Calculations on an O atom (bonded to 2 In and 1 Ga; to 2 In, 1 Ga and 1 Zn without the defect; 3.06 Å from the defect) at an O vacancy (charge +2; the missing O was bonded to 1 In, 1 Ga and 1 Zn; nearest metals In at 2.6 Å, Zn at 2.7 Å, Zn at 2.8 Å, Ga at 2.9 Å and In at 3.1 Å) in a-InGaZnO4 cooled at a rate of 270 × 10¹² K/s with LAK on r2SCAN geometries (remark: such values missed their lab check; a learned potential made the glass; includes a lasting rearrangement of the glass) yield a ¹⁷O quadrupole coupling constant (C_Q) of 4.47 MHz.